{"compound": "Nb2InN", "space_group": "P63/mmc", "method": "r2SCAN", "bulk modulus [GPa]": 163}
{"compound": "InGa12AlN14", "space_group": "Pmm2", "method": "r2SCAN", "bulk modulus [GPa]": 192}